Computed values

crystal & space group & system & theory & remark & result & lab value \\
\hline
AgZn$_{3}$GaS$_{5}$ & #1 & $\mathrm{N_{S}}$, Wyckoff site 1a, x = 0.14, y = 0.52, z = 0.61 & r2SCAN with HSE06 band edges & further charges may be stable & acceptor ionization energy (0/-1) 0.38 eV; acceptor level (0/-1) below E$_{c}$ 2.48 eV & - \\
alpha-GaN & - & ($\mathrm{Mg_{Ga}}$–$\mathrm{Mg_{Ga}}$) defect complex & HSE06 & - & net magnetic moment of the defect with charge -1 1 μ_B; net magnetic moment of the defect with charge -2 0 μ_B & - \\
NaNbCl$_{6}$ & #14 & - & r2SCAN+rVV10 & - & energy cost of exfoliation per unit area (ΔE$_{exf}$) 14.5 meV Å⁻²; energy per atom required to isolate a layer from the bulk 39 meV atom⁻¹; single-layer ionization energy (IE) 7.99 eV; electron affinity of the monolayer 5.38 eV; monolayer thickness t (top to bottom atomic plane) 9.29 Å & - \\
TlPrTe$_{2}$ & #166 & (0001) surface plane, terminated by half a layer of Tl over Te, from the bulk band edges & r2SCAN+rVV10 & 4f levels left out & conduction band minimum below the vacuum level 2.9 eV & - \\
Mg$_{0.625}$Zn$_{0.375}$GeP$_{2}$ & #122 & random alloy & r2SCAN & - & volume 21 Å³ per atom & - \\
alpha-GaGeTe & - & $\mathrm{H_{i}}$, at the allowed chemical potentials that minimize its formation energy & r2SCAN+rVV10 with HSE06 band edges & - & ΔH$_{f}$ (E$_{F}$ = E$_{VBM}$ + E$_{g}$/2) 1.61 eV & - \\
3R-AgInO$_{2}$ & - & $\mathrm{Pm_{Ag}}$, at the chemical potentials of the host's decomposition phases & r2SCAN with HSE06 band edges & further charges may be stable & E$_{f}$(q = +2, E$_{F}$ = E$_{VBM}$) 1.34 eV; E$_{f}$(q = +1, E$_{F}$ = E$_{VBM}$) 2.71 eV; E$_{f}$(q = 0, E$_{F}$ = E$_{VBM}$) 4.27 eV & - \\
InGaZnO4 & P2/m & N on O's site next to interstitial H, an ordered alloy & HSE06 & N_O–H_i(+5) may not be converged & transition level (+5/0) above E$_{v}$ 0.68 eV; transition level (+5/0) below E$_{c}$ 2.30 eV & - \\
Zr$_{2}$Pd$_{3}$Cu & #99 & (0 0 1) surface plane, terminated by Pd over Zr & r2SCAN & - & mean surface energy γ 1.81 J/m²; average of the principal surface stresses (mean of both faces, tension positive) 1.9 N/m & - \\
CaAs$_{2}$O$_{6}$ & #162 & (0001) surface plane, terminated by half a layer of Ca over 3 O, from the bulk band edges & r2SCAN & - & ionization potential 4.9 eV & - \\
CsNbB$_{2}$O$_{6}$ & #31 & $\mathrm{Si_{B}}$, at the allowed chemical potentials that minimize its formation energy & r2SCAN with HSE06 band edges & - & ΔH$_{f}$ (E$_{F}$ = E$_{VBM}$ + E$_{g}$/2) -0.28 eV & - \\
ullmannite-type IrSbSe & #198 & (1 0 0) surface plane, terminated by SbSe over 2 Ir & r2SCAN & - & perpendicular relaxation of the outermost selenium atoms away from the slab's central plane -0.06 Å; perpendicular relaxation of the outermost antimony atoms away from the slab's central plane 0.02 Å & - \\
SrHfO$_{3}$ & #63 & (0 0 1) surface plane, terminated by Sr$_{2}$O$_{2}$ over O and, on the other side, terminated by O over Hf$_{2}$O$_{2}$ & r2SCAN & - & mean surface energy γ 1.29 J/m²; height of occupied surface states above the valence-band maximum (VBM) 0.76 eV; average of the principal surface stresses (mean of both faces, tension positive) 1.2 N/m & - \\
Y$_{3}$As$_{2}$P & #164 & (0001) surface plane, terminated by half a layer of Y over As, Y and P & r2SCAN & - & surface energy σ 1.9 J/m² & - \\
Ca2Ge & Pnma & B on Ge's site, in the growth that favours it most & r2SCAN with HSE06 band edges & - & ΔH$_{f}$ (E$_{F}$ = E$_{VBM}$ + E$_{g}$/2) 1.74 eV & - \\
triclinic Chevrel phase EuMo$_{6}$S$_{8}$ & - & (0 1 0) surface plane, terminated by Eu over S and, on the other side, terminated by S over MoS & r2SCAN & - & mean surface energy γ 0.67 J/m²; average of the principal surface stresses (mean of both faces, tension positive) -0.6 N/m & - \\
Tl$_{2}$CdSnTe$_{4}$ & #121 & (1 0 0) surface plane, terminated by 2 Te over Tl$_{2}$CdSn, from the bulk band edges & HSE06 & - & ionization potential 5.4 eV & - \\
ScGe & Cmcm & dilute La solute & r2SCAN & it replaces Sc & ΔH$_{sol}$ at saturation 1.11 eV; volume change of the host lattice 17.7 Å³ per solute atom & - \\
BaCoF$_{5}$ & #19 & (1 1 0) surface plane, terminated by half a layer of F over F, F, 2 F and BaCoF$_{2}$, from the bulk band edges & HSE06 & - & conduction band minimum below the vacuum level 5.5 eV & - \\
MgB$_{2}$C$_{2}$ & #64 & B and Mg on each other's sites, charge: 0 & r2SCAN & ends as another defect, in which an exchanged atom lies far from the site that it was given & energy required to interchange two atoms on nearby lattice sites 5.36 eV & - \\
cubic GaAs & - & ($\mathrm{O_{As}}$–$\mathrm{Si_{As}}$) defect complex & HSE06 & - & E$_{b}$ ($\mathrm{O_{As}}^{+1}$ + $\mathrm{Si_{As}}^{-1}$ -> ($\mathrm{O_{As}}$–$\mathrm{Si_{As}}$)$^{0}$, positive = bound) 0.40 eV & - \\
Zn$_{3}$TeS$_{2}$ & #9 & (3 3 -1) surface plane, terminated by Zn$_{2}$TeS$_{2}$ over Zn, from the bulk band edges & r2SCAN & - & conduction band minimum below the vacuum level 3.7 eV & - \\
Bi2OS2 & P4/nmm & (100) surface, ending in Bi2OS2 over Bi2OS2, from the bulk band edges & HSE06 & - & conduction band minimum below the vacuum level 4.0 eV & - \\
LaRh2ZnSi & P4/nmm & (100) surface, ending in LaRh2ZnSi over LaRh2ZnSi & r2SCAN & - & workfunction 3.7 eV & - \\
2-MnP$_{4}$ & - & $\mathrm{As_{P}}$, Wyckoff position 2i (0.3, 0.65, 0.42) & r2SCAN with HSE06 band edges & - & unpaired electron count at charge 0 0.00; unpaired electron count at charge -1 1 & - \\
Ba$_{2}$YAlO$_{5}$ & #14 & (0 0 1) surface plane, terminated by O over O and Ba, from the bulk band edges & r2SCAN & - & ionization potential 5.5 eV & - \\
ordered CuGaSe$_{1.5}$S$_{0.5}$ & #5 & (1 1 -1) surface plane, terminated by CuGaSeS over GaSe$_{2}$, from the bulk band edges & r2SCAN & - & conduction band minimum below the vacuum level 4.4 eV & - \\
8H-ZnS & #186 & $\mathrm{Li_{Zn}}$, Wyckoff 2b, x = 1/3, y = 2/3, z = 0.12, at the chemical potential limit most favourable to the defect & r2SCAN with HSE06 band edges & further charges may be stable & E$_{f}$(q = +1, E$_{F}$ = E$_{VBM}$) 1.38 eV; E$_{f}$(q = 0, E$_{F}$ = E$_{VBM}$) 1.10 eV; E$_{f}$(q = -1, E$_{F}$ = E$_{VBM}$) 1.53 eV & - \\
AgGaO$_{2}$ & #33 & (1 1 0) surface plane, terminated by Ag over Ag and O, from the bulk band edges & r2SCAN & - & ionization potential 5.6 eV & - \\
Cu$_{2}$MgSnTe$_{4}$ & #82 & (1 1 0) surface plane, terminated by half a layer of Te over CuMg, from the bulk band edges & HSE06 & - & conduction band minimum below the vacuum level 5.0 eV & - \\
Ba$_{3}$Al$_{2}$As$_{4}$ & #62 & (0 0 1) surface plane, terminated by Ba over As & r2SCAN+rVV10 & - & surface energy σ 0.8 J/m² & - \\
3C-SiC & - & $\mathrm{N_{C}}$ & HSE06 & further charges may be stable & donor ionization energy (+1/0) 0.04 eV & SiC (3C, F-43m): defect level below the conduction band 54 meV, or 0.054 eV (for N, donor, neutral) \\